polar orthorhombic (Pca21) HfO2 with Ti on 6.25% of the cation sites, clamped to the polar phase's (111) plane at -1% biaxial strain, in its own lowest orientation, one quasi-random Hf30Ti2O64 cell by r²SCAN+rVV10 (remark: not checked against measurements) -> energy relative to the polar o-phase (Pca2_1) film 0.0 meV per formula unit
monoclinic (P21/c) HfO2 with Sr on 3.12% of the cation sites and compensating vacancies on 1.56% of the O sites, clamped to the polar phase's (111) plane at -2% biaxial strain, in its own lowest orientation, one quasi-random Hf31SrO63 cell by r²SCAN+rVV10 (remark: not checked against measurements; the monoclinic phase is strongly distorted) -> energy relative to the polar o-phase (Pca2_1) film 23.0 meV per formula unit
Pca2₁ HfO2 with 6.25% Al on cation sites, compensated by vacancies on 1.56% of O sites, εxx = εyy = +2% referred to the polar phase's (001) plane, this phase's own lowest-energy orientation, one SQS realization, Hf30Al2O63 by HSE06 on r²SCAN+rVV10 geometries (remark: not checked against measurements) -> energy relative to the polar o-phase (Pca2_1) film -10.5 meV per formula unit
vacancy-compensated Sr-doped ZrO2 (monoclinic, P21/c) with 3.12% Sr on cation sites and 1.56% vacancies on O sites, εxx = εyy = -1% referred to the polar phase's (001) plane, this phase's own lowest-energy orientation, one SQS realization, Zr31SrO63 by r²SCAN+rVV10 (remark: not checked against measurements) -> energy relative to the polar o-phase (Pca2_1) film -14.7 meV per formula unit
antipolar Pbca phase of Hf0.5Zr0.5O2 with Sc substituted on 6.25% of the cation sites and 1.56% of the O sites vacant for charge compensation, εxx = εyy = +3% referred to the polar phase's (111) plane, this phase's own lowest-energy orientation, one SQS realization, Hf15Zr15Sc2O63 by GGA-PBEsol (remark: not checked against measurements) -> energy relative to the polar o-phase (Pca2_1) film 1.4 meV per formula unit
monoclinic ZrO2, space group P21/c, with Ce substituted on 6.25% of the cation sublattice, εxx = εyy = +2% referred to the polar phase's (111) plane, this phase's own lowest-energy orientation, one SQS realization, Zr30Ce2O64 by LDA (remark: not checked against measurements) -> energy relative to the polar o-phase (Pca2_1) film -6.8 meV per formula unit
monoclinic Hf0.5Zr0.5O2, space group P21/c, with Ti substituted on 6.25% of the cation sublattice, εxx = εyy = +3% referred to the polar phase's (001) plane, this phase's own lowest-energy orientation, one SQS realization, Hf15Zr15Ti2O64 by LDA (remark: not checked against measurements) -> energy relative to the polar o-phase (Pca2_1) film -110.1 meV per formula unit
tetragonal P42/nmc ZrO2 with Sc substituting 6.25% of the cation sites and charge-compensating vacancies on 1.56% of the O sites, εxx = εyy = +3% referred to the polar phase's (111) plane, this phase's own lowest-energy orientation, one SQS realization, Zr30Sc2O63 by GGA-PBEsol (remark: the same calculation in r2SCAN+rVV10 missed its lab check; the polar phase is strongly distorted; the tetragonal cell is distorted, and is tetragonal only on average) -> energy relative to the polar o-phase (Pca2_1) film -13.3 meV per formula unit
tetragonal (P42/nmc) ZrO2, clamped to the polar phase's (001) plane at 0% biaxial strain, in its own lowest orientation by r²SCAN (remark: the same calculation in r2SCAN+rVV10 missed its lab check) -> energy relative to the polar o-phase (Pca2_1) film 34.5 meV per formula unit
tetragonal P42/nmc Hf0.5Zr0.5O2 with Y substituting 6.25% of the cation sites and charge-compensating vacancies on 1.56% of the O sites, εxx = εyy = 0% referred to the polar phase's (001) plane, this phase's own lowest-energy orientation, one SQS realization, Hf15Zr15Y2O63 by GGA-PBEsol (remark: the same calculation in r2SCAN+rVV10 missed its lab check; the tetragonal cell is distorted, and is tetragonal only on average) -> energy relative to the polar o-phase (Pca2_1) film 26.7 meV per formula unit
antipolar Pbca phase of ZrO2 with Y substituted on 6.25% of the cation sites and 1.56% of the O sites vacant for charge compensation, εxx = εyy = -1% referred to the polar phase's (001) plane, this phase's own lowest-energy orientation, one SQS realization, Zr30Y2O63 by r²SCAN+rVV10 (remark: not checked against measurements) -> energy relative to the polar o-phase (Pca2_1) film -13.6 meV per formula unit
tetragonal P42/nmc ZrO2 with Ba substituting 3.12% of the cation sites and charge-compensating vacancies on 1.56% of the O sites, εxx = εyy = +1% referred to the polar phase's (111) plane, this phase's own lowest-energy orientation, one SQS realization, Zr31BaO63 by r²SCAN+rVV10 (remark: this method missed its lab check; the tetragonal cell is distorted, and is tetragonal only on average) -> energy relative to the polar o-phase (Pca2_1) film 18.4 meV per formula unit